trigonal PdTeSe (P3m1) was studied in PET-OMAD-S (machine-learned potential), where its ΔE_mix vs. P-3m1 PdTe2 and P-3m1 PdSe2 equals -1.746 meV/atom.